Within r2SCAN+rVV10//rev-vdW-DF2, the conversion of RuF5(g) + 5/6 (CH3)3CNH2(g) to Ru(s) + 5/6 CH3CCH(g) + 5/6 HCN(g) + 5 HF(g) (remark: this method missed its lab check, putting depositions too far uphill) is found to have an electronic reaction energy of 0.92 eV, a reaction free energy with each gas at 1 bar (200 °C) of -2.65 eV, a reaction free energy with each gas at 1 bar (300 °C) of -3.33 eV and a reaction free energy with each gas at 1 bar (400 °C) of -4.00 eV.
The reaction O-H* + SiMe2(C2H4CF3)(NMe2) → O-SiMe2(C2H4CF3)* + HNMe2 (SiMe2(C2H4CF3)(NMe2) = (dimethylamino)dimethyl(3,3,3-trifluoropropyl)silane) on amorphous Al<sub>2</sub>O<sub>3</sub> with 7.2 OH/nm² (supercell area 1.11 nm², p<sub>gas</sub> = 10 Pa) was studied in transition-state theory on HSE06-D3(BJ)//r2SCAN+rVV10 (remark: r2SCAN+rVV10 missed its lab check on sticking probabilities; a higher saddle may lie on the way; one patch of a glass that a learned potential made; the saddle covers only part of the step; the slab has a lower form), where its Arrhenius activation energy of the reaction from the adsorbed state (250 °C) equals 0.83 eV, its log10 of the rate constant of the reaction from the adsorbed state in s⁻¹ (250 °C) equals 3.5, its log10 of the reverse rate constant in s⁻¹ (250 °C) equals 12.4 and its log10 of the reaction probability per collision (250 °C) equals -6.1.
Within LAK, PdLa (space group Cmcm) (remark: not checked against measurements) is found to have a ballistic conductance per area (across the (111) plane) of 0.651 ×10¹⁵ S/m² and a ballistic conductance per area (mean over all planes) of 0.602 ×10¹⁵ S/m².
Within HSE06 on r2SCAN+rVV10 geometries, wurtzite GaN with B on 4.17% of the cation sites ((0001) film at -2% biaxial strain, one quasi-random Ga46B2N48 cell, lowest unconstrained path found for polarization reversal in 48 formula units) (remark: not checked against measurements) is found to have a switching barrier of 115.9 meV per formula unit.
Interstitial B in 4H-SiC (space group P63mc) (4H polytype, charge +2, spin 1/2, about C3v symmetry, nucleus: C with 4 Si at 1.88 to 1.90 Å, 4.22 Å from the atom with the most spin, mean of 3 alike) was studied in r2SCAN on HSE06 geometries, where its net spin on the atom (in its Voronoi cell) equals 0.025 electrons.
An O atom (bonded to 2 In and 1 Ga at 1.85 to 2.22 Å) in a-InGaZnO (In:Ga:Zn = 3:1:2) (sample 7, generated by quenching, no defect introduced) was studied in LAK on r2SCAN geometries (remark: such values missed their lab check; a learned potential made the glass), where its quadrupole coupling C_Q of ¹⁷O equals 4.48 MHz.
Within DFT-r2SCAN, zincblende GaN with 33.3% Sc cation substitution (unstressed, disorder represented by a single Ga<sub>32</sub>Sc<sub>16</sub>N<sub>48</sub> quasirandom cell) (remark: the same calculation in HSE06 missed its lab check) is found to have a theoretical band gap (counting any defect levels) of 3.0 eV.
Pd on the Si site in beta-silicon nitride (spin magnetic moments of 3 and 2 μB in charge states -1 and -2, respectively) was studied in DFT-r2SCAN (remark: the spin is unsure; such energies were too low in their lab check), where its vertical emission energy if radiative (electron capture at charge -1) equals 2.07 eV, its vertical photoionization energy (electron release from charge -2) equals 3.42 eV, its vertical emission energy if radiative (hole capture at charge -2) equals 1.57 eV and its vertical photoionization energy (hole release from charge -1) equals 2.91 eV.
Within PBEsol + transition-state theory with r2SCAN vibrations, titanium disilicide (space group Cmcm) (off-stoichiometric, +0.2 at.% Si) (remark: the same calculation in r2SCAN missed its lab check on diffusion in compounds; leaves out a mechanism that could be faster; a lower path may exist) is found to have a Arrhenius activation energy at 300 °C of the net-transport (not tracer) diffusivity of Si (along a) of 2.25 eV, a log10 of the net-transport (not tracer) diffusivity of Si in cm²/s at 100 °C (along a) of -30.5, a log10 of the net-transport (not tracer) diffusivity of Si in cm²/s at 300 °C (along a) of -19.9 and a log10 of the net-transport (not tracer) diffusivity of Si in cm²/s at 400 °C (along a) of -17.0.
Within DD-r2SCAN, Re on the Ga site in beta-gallium oxide (space group C2/m) (lowest-energy configuration for each charge state) (remark: not checked against measurements) is found to have a relaxation volume (charge +2, Fermi level at the valence band top) of 4.5 Å³ and a relaxation volume (charge +2, Fermi level at the conduction band bottom) of 18.8 Å³.
Within HSE06 on r2SCAN geometries, a Ga atom (neighbours O at 1.85, 1.85 and 1.85 Å; H at 1.65 Å; nearest metal Zn at 3.03 Å; 1.65 Å from the defect) at an O vacancy holding one H (charge +1; as H on metal; the missing O was bonded to 2 Ga and 1 Zn; nearest metals Ga at 1.8 Å, Zn at 1.8 Å, Ga at 2.9 Å, Zn at 3.8 Å and Ga at 3.9 Å) in amorphous InGaZnO4 (remark: such values missed their lab check; a learned potential made the glass) is found to have a quadrupole coupling C_Q of ⁷¹Ga of 16.3 MHz and a field-gradient asymmetry η of 0.71.
Sr-site-substituted SrTiO<sub>3</sub> in the perovskite structure (4 Ca per 8 f.u.) (one quasi-random cell, (001) film at -2% biaxial strain, space group P42mc, pseudocubic axes a ≤ b, single domain at 0 K and fixed strain) was studied in DFT (LDA) (remark: the same calculation in r2SCAN+rVV10 missed its lab check; the perovskite cell's tilts and polarity may come from its cation order; for one orientation of the dopants; the cell is polar, so this may be a frozen ferroelectric's response; r2SCAN+rVV10 missed a lab check of how strain shifts anatase's soft mode; omits the quantum motion that keeps real SrTiO3 non-polar), where its polarization induced by 1 MV/cm (normal to the film, in the softer sense) equals 3.45 μC/cm² and its energy density stored at 1 MV/cm (normal to the film, in the softer sense) equals 1.76 J/cm³.
Within LAK on r2SCAN geometries, an In atom (bonded to 5 O; 3.96 Å from the defect) at an O vacancy holding one H (charge -1; as H on metal; the missing O was bonded to 2 In, 1 Ga and 1 Zn; nearest metals Ga at 1.8 Å, In at 1.9 Å, Zn at 2.6 Å, In at 3.0 Å and Ga at 3.6 Å) in amorphous In-Ga-Zn oxide (In:Ga:Zn = 1:3:2) (remark: such values missed their lab check, which had only other elements; a learned potential made the glass; it may ionize in a larger cell; metals trap two of the electrons, and in HSE06 such forms are almost never as stable as charge +1) is found to have a quadrupole coupling C_Q of ¹¹⁵In of -244 MHz.
Within scalar-relativistic r2SCAN, an isolated neutral Sr–Tl atom pair (lowest state found, a positive value means Tl is the positive end of the dipole) is found to have a dipole moment (2.4 Å apart) of -3.47 D, a dipole moment (2.6 Å apart) of -4.22 D, a dipole moment (2.8 Å apart) of -4.86 D and a dipole moment (3 Å apart) of -2.12 D.
Within rev-vdW-DF2, CH3NCNCH3 adsorbed on Si-terminated CoSi2(111) (remark: this method missed its lab check on binding energies) is found to have a harmonic free energy of adsorption at 10 Pa (200 °C) of -0.98 eV, a harmonic free energy of adsorption at 10 Pa (300 °C) of -0.68 eV and a harmonic free energy of adsorption at 10 Pa (400 °C) of -0.39 eV.
the dipolar dissociation (DD) channel e⁻ + HfCl(NH<sub>2</sub>)<sub>3</sub> → [NH<sub>2</sub>]⁻ + [HfCl(NH<sub>2</sub>)<sub>2</sub>]⁺ + e⁻ (gas phase) was studied in CCSD(T)//ωB97X-D3(BJ) (remark: not checked against measurements), where its thermochemical threshold energy at 0 K equals 10.35 eV.
I atom loss on electron ionization of gaseous PbI<sub>3</sub> leaving a rearranged PbI<sub>2</sub>⁺ cation and 2 free electrons was studied in B2GP-PLYP-D3(BJ)//ωB97X-D3(BJ) (remark: not checked against measurements), where its thermochemical threshold energy at 0 K equals 9.18 eV.
the hydrogen impurity in the Σ = 5 (001) twist grain boundary of bcc molybdenum (interstitially segregated, 1.01 solute atoms per square nanometre) was studied in PBEsol + Landauer transport (remark: the same calculation in r2SCAN missed its lab check on pure metals' clean boundaries; may not be converged), where its specific resistance added to the clean boundary's equals 0.030 fΩ m², its specific resistance equals 1.10 fΩ m², its mean electron reflection probability equals 58.3 % and its Landauer conductance per area equals 0.5308 ×10¹⁵ S/m².
Within DFT-PBEsol, rutile-structured TiO<sub>2</sub> with Ti-site Hf substitution (1 in 8 f.u.) ((110) film clamped to the lattice of IrO2, space group Imm2, the ideal rutile cell's axes a ≤ b, single domain at 0 K and fixed strain) (remark: the same calculation in r2SCAN+rVV10 missed its lab check; functionals give different space groups; for one orientation of the dopants; the cell is polar, so this may be a frozen ferroelectric's response; undoped rutile TiO2 comes out much too soft) is found to have a permittivity between fields of ±1 MV/cm (normal to the film) of 173, a polarization induced by 1 MV/cm (normal to the film) of 15.27 μC/cm² and an energy density stored at 1 MV/cm (normal to the film) of 7.30 J/cm³.
Within B3LYP-D4/C-PCM, the intermediate in the aqueous cleavage of the Si-Cl bond of SiH3-Cl by HF (3 further explicit waters, etchant at 1 mol/L, associative path; at this point: adduct) is found to have a Si-Cl distance (bond to the leaving group) of 2.438 Å, a Si-F distance (new bond) of 1.780 Å and an angle between the new bond and the bond to the leaving group of 180 degrees.
Within DFT-HSE06, Y on the Ti site in tausonite (strontium titanate) (remark: a further charge may be stable; not checked against measurements) is found to have a highest stable charge of 0.00 e and a lowest stable charge of -1 e.
Within HISS, an Al vacancy in wurtzite aluminum nitride (space group P6<sub>3</sub>mc) (spin magnetic moments of 3 and 2 μB in charge states 0 and -1, respectively) (remark: this method missed its lab check) is found to have a transition level above valence band (0/-1) of 2.44 eV and a transition level below conduction band (0/-1) of 4.18 eV.
Within DFT-PBEsol, ruthenium monosilicide (space group Pm-3m) (under uniaxial tension along [111], all other stress components relaxed) (remark: past the first instability in r2SCAN) is found to have a true tensile stress (at 25% tensile strain) of 21.9 GPa, a true tensile stress (at 27.5% tensile strain) of 22.0 GPa, a true tensile stress (at 30% tensile strain) of 21.9 GPa, a true tensile stress (at 32.5% tensile strain) of 21.8 GPa, a true tensile stress (at 35% tensile strain) of 21.7 GPa and a true tensile stress (at 37.5% tensile strain) of 21.6 GPa.
Within r2SCAN+rVV10 on r2SCAN geometries, cleavage fracture on a (111) plane decorated with Ta_Cu substitutional defects in copper (space group Fm-3m) (Γ_Ta = 4.52 nm⁻² (1 per 4 primitive 2D cells), cell charge q = 0, cleaved between atomic planes spaced by 2.06 Å) (remark: the same calculation in r2SCAN missed its lab check) is found to have a change in the relaxed work of separation per Ta atom (its segregation energy from the crystal to the new surface, negative if it embrittles) of 0.08 eV and a relative change in the relaxed work of separation (from the pure crystal's) of 1.6 %.